{"formula": "BN", "sg": "F-43m", "case": "N on B's site, charge +2", "xc": "DFT-r2SCAN", "remark": "such values missed their lab check, which had only other elements", "B 1s core-electron binding energy shift ΔCEBE referenced to defect-free bulk (initial-state model, mean of 11 atoms at a distance of 2.6 Å from the defect centre) [eV]": 1.57}